Computed values

magnesium mercury oxide Mg2HgO3 in Immm | GGA-PBE | average volume per atom 11.6 Å³/atom